Simulation summary

TPSSh run on Li4BaAs2 in R-3m finished: theoretical smallest valence-to-conduction band gap at the same k-point = 1.691 eV
HSE06 run on Ba6AlBiSb in P-6 finished: DOS within ~0.2 eV of EF = 0.736 states/eV per atom
rev-vdW-DF2 run on Cl2Sr2Te in P-3m1, #164 finished: bulk elastic modulus = 36 GPa
LDA run on GaIn4Sb5 in I-4, #82 finished: E_f = -0.12 eV/atom
rigid-ion Morse (force field) run on BaSiO3 in P212121 finished: cell volume per atom = 16.5 Å3/atom
PBEsol+DMFT run on MoS6SrW in C2/m, #12 finished: maximum long-time d-shell magnetic moment in the paramagnetic phase = 0.000 μB, highest instantaneous on-site magnetic moment of the d electrons = 1.716 μB
LDA run on Ba2AgCuTe2F2 in P-4m2 finished: theoretical bandgap energy = 1.28 eV
r2SCAN run on Mg4SnSe5 in R-3m finished: CBM effective mass = 0.29 m_0
PBEsol run on Pd5Mg in C2/m (remark: without LO-TO splitting) finished: maximum zone-center phonon frequency (no LO-TO splitting) = 276 cm⁻¹
r2SCAN run on Mg3Rh4Ti in P4/mmm, #123, +3.6% uniaxial strain along [001], other dimensions held finished: DOS within ~0.2 eV of EF = 0.375 states/eV per atom, uniaxial stress σ (positive in tension) = 7.077 GPa
PBEsol+SOC run on IrRu7W2 in P3m1, #156 finished: DOS within ~0.2 eV of EF = 0.844 states/eV per atom
rev-vdW-DF2 run on Hf2PtSe8Ti in P2/m, #10, at 2 GPa finished: cell volume per atom = 22.0 Å3/atom